Calculated properties

tetragonal Hf4Se (I-42d, #122) | DFT-r2SCAN | 5d-projected local density of states at the Fermi level per eV per hafnium atom 0.27 | 4p-projected local density of states at the Fermi level per eV per selenium atom 0.032